Simulation summary

Pb2TeSe6 (space group C2/m) was studied in PBEsol (remark: doubtful), where its density of states within about 0.4 eV of the Fermi level equals 0.310 states/eV per atom.
tetragonal AlMoNbTi (space group P4mm) was studied in optB88-vdW, where its density of states within about 0.4 eV of the Fermi level equals 0.569 states/eV per atom.
Within PBEsol, Sc2SnTe (space group C2/m) (remark: doubtful: it relaxed to a cell whose proportions differ from the given one's by over 8%) is found to have a density of states within about 0.4 eV of the Fermi level of 0.355 states/eV per atom and a highest zone-centre vibration of the computed cell of 224.1 cm⁻¹.
cubic Sc3SiO (space group Pm-3m) was studied in rMS-RPBEl, where its density of states within about 0.4 eV of the Fermi level equals 0.886 states/eV per atom.